Computed values

According to r2SCAN, rhombohedral Sc4IrPd2 (R-3m, No. 166) has an electric field gradient V_zz at Pd of -3.72 ×10²¹ V/m², a η of the EFG at Pd of 0.00, an absolute value of the nuclear quadrupole coupling constant of palladium of 59.3 MHz and a max. NQR freq. (Pd) of 17.8 MHz.
According to r2SCAN+rVV10, monoclinic Sr5PbBr12 (C2/m, No. 12) has an electric field gradient V_zz at Pb of 8.42 ×10²¹ V/m² and a η of the EFG at Pb of 0.00.
According to r2SCAN, tetragonal ZrNiIrZn (I-4m2, No. 119) has an electric field gradient V_zz at Zr of -0.73 ×10²¹ V/m², a η of the EFG at Zr of 0.00, an absolute value of the nuclear quadrupole coupling constant of zirconium of 3.09 MHz, a max. NQR freq. (Zr) of 0.927 MHz, an electric field gradient V_zz at Ni of -0.79 ×10²¹ V/m² and a η of the EFG at Ni of 0.00.
At the r2SCAN level, Zr5TiZn4 (P4/mmm) shows an electric field gradient V_zz at Ti of 3.15 ×10²¹ V/m², a η of the EFG at Ti of 0.00, an absolute value of the nuclear quadrupole coupling constant of titanium of 18.8 MHz and a max. NQR freq. (Ti) of 4.04 MHz.
According to r2SCAN, orthorhombic Y3Al (Pmmn, No. 59) has an electric field gradient V_zz at Al of 1.04 ×10²¹ V/m², a η of the EFG at Al of 0.45, an absolute value of the nuclear quadrupole coupling constant of aluminum of 3.69 MHz and a max. NQR freq. (Al) of 1.07 MHz.
According to r2SCAN, tetragonal EuAgSeF (P4/nmm, No. 129) has an electric field gradient V_zz at Se of 9.45 ×10²¹ V/m², a η of the EFG at Se of 0.00, an electric field gradient V_zz at F of 0.28 ×10²¹ V/m² and a η of the EFG at F of 0.00.
At the r2SCAN+rVV10 level, monoclinic C12H15Cl3NO5P (P2_1, No. 4) shows an electric field gradient V_zz at P of -5.33 ×10²¹ V/m², a η of the EFG at P of 0.74, an electric field gradient V_zz at N of -8.91 ×10²¹ V/m², a η of the EFG at N of 0.11, an absolute value of the nuclear quadrupole coupling constant of nitrogen of 4.40 MHz and a max. NQR freq. (N) of 3.43 MHz.
At the r2SCAN+rVV10 level, monoclinic Ba3Ni2Sb4 (C2/m, No. 12) shows an electric field gradient V_zz at Ni of 3.39 ×10²¹ V/m², a η of the EFG at Ni of 0.36, an absolute value of the nuclear quadrupole coupling constant of nickel of 13.3 MHz and a max. NQR freq. (Ni) of 6.79 MHz.
At the r2SCAN level, CrPa4O10 (P-1) shows an electric field gradient V_zz at Cr of -5.54 ×10²¹ V/m², a η of the EFG at Cr of 0.69, an absolute value of the nuclear quadrupole coupling constant of chromium of 20.1 MHz and a max. NQR freq. (Cr) of 10.8 MHz.
According to r2SCAN+rVV10, monoclinic K2Y2ZrS6 (C2/m, No. 12) has an electric field gradient V_zz at K of -1.79 ×10²¹ V/m², a η of the EFG at K of 0.12, an absolute value of the nuclear quadrupole coupling constant of potassium of 2.60 MHz, a max. NQR freq. (K) of 1.31 MHz, an electric field gradient V_zz at Y of 1.92 ×10²¹ V/m² and a η of the EFG at Y of 0.16.
According to r2SCAN, Y2Pt4InAl (P-3m1) has an electric field gradient V_zz at Y of -4.02 ×10²¹ V/m², a η of the EFG at Y of 0.00, an electric field gradient V_zz at In of 13.6 ×10²¹ V/m², a η of the EFG at In of 0.00, an absolute value of the nuclear quadrupole coupling constant of indium of 254 MHz and a max. NQR freq. (In) of 42.3 MHz.
At the r2SCAN+rVV10 level, orthorhombic C7H8OS2 (Pca2_1, No. 29) shows an electric field gradient V_zz at O of 13.5 ×10²¹ V/m², a η of the EFG at O of 0.53, an absolute value of the nuclear quadrupole coupling constant of oxygen of 8.33 MHz and a max. NQR freq. (O) of 2.38 MHz.